Calculated properties

* amorphous HfO₂ with 6.7×10¹⁴ OH/cm², GaCl3 adsorbed on a full inhibitor layer of (dimethylamino)trimethylsilane (bound by SiMe3(NMe2) + H* → SiC3H9* + C2H7N; 2.5 per nm²), less one molecule per cell,, 1.19 nm² of surface per supercell: transition-state theory on HSE06-D3(BJ)//r²SCAN+rVV10 (remark: not checked against measurements; one patch of a glass that a learned potential made; with estimated vibrations) Arrhenius activation energy of molecular desorption at 250 °C 2.08 eV, common logarithm of k_des in s⁻¹ for the molecularly adsorbed species leaving intact at 150 °C -6.6, common logarithm of k_des in s⁻¹ for the molecularly adsorbed species leaving intact at 250 °C -1.9, common logarithm of k_des in s⁻¹ for the molecularly adsorbed species leaving intact at 350 °C 1.3
* bare W(110), MoOF4 adsorbed on a full inhibitor layer of butanethiol (bound by BuSH → C4H9S* + ½ H2; 6.1 per nm²), less one molecule per cell,, 1.48 nm² cell: transition-state theory on r²SCAN+rVV10 (remark: not checked against measurements; it binds more strongly between the inhibitors; the adsorbed precursor is ionized, so this holds only at about one per cell; the reference layer relaxed to a lower form; with estimated vibrations) Arrhenius activation energy of molecular desorption at 400 °C 1.63 eV, lg(A/s⁻¹) for desorption of the undissociated molecule, T = 400 °C 15.9, common logarithm of k_des in s⁻¹ for the molecularly adsorbed species leaving intact at 250 °C 0.2, common logarithm of k_des in s⁻¹ for the molecularly adsorbed species leaving intact at 400 °C 3.7, common logarithm of k_des in s⁻¹ for the molecularly adsorbed species leaving intact at 550 °C 5.9
* amorphous SiO2 with 4.1 OH per nm², dicarbonyl(cyclopentadienyl)cobalt adsorbed on a full inhibitor layer of (dimethylamino)trimethylsilane (bound by SiMe3(NMe2) + H* → SiC3H9* + C2H7N; 2.8 per nm²), less one molecule per cell,, 1.45 nm² cell: transition-state theory on HSE06-D3(BJ)//r²SCAN+rVV10 (remark: not checked against measurements; one patch of a glass that a learned potential made; the slab has a lower form; with estimated vibrations) Arrhenius activation energy of molecular desorption at 250 °C 0.56 eV, common logarithm of k_des in s⁻¹ for the molecularly adsorbed species leaving intact at 150 °C 10.5, common logarithm of k_des in s⁻¹ for the molecularly adsorbed species leaving intact at 250 °C 11.8, common logarithm of k_des in s⁻¹ for the molecularly adsorbed species leaving intact at 350 °C 12.6
* bare (0001) face of ruthenium, tricarbonyl(trimethylenemethane)ruthenium adsorbed on a full inhibitor layer of (dimethylamino)dimethyl(3,3,3-trifluoropropyl)silane (bound by SiMe2(C2H4CF3)(NMe2) → SiC7H15NF3* + ½ H2; 1.9 per nm²), less one molecule per cell,, 1.57 nm² of surface per supercell: transition-state theory on r²SCAN+rVV10 (remark: not checked against measurements; with estimated vibrations) Arrhenius activation energy of molecular desorption at 250 °C 1.30 eV, lg(A/s⁻¹) for desorption of the undissociated molecule, T = 250 °C 18.2, common logarithm of k_des in s⁻¹ for the molecularly adsorbed species leaving intact at 150 °C 2.7, common logarithm of k_des in s⁻¹ for the molecularly adsorbed species leaving intact at 250 °C 5.7, common logarithm of k_des in s⁻¹ for the molecularly adsorbed species leaving intact at 350 °C 7.7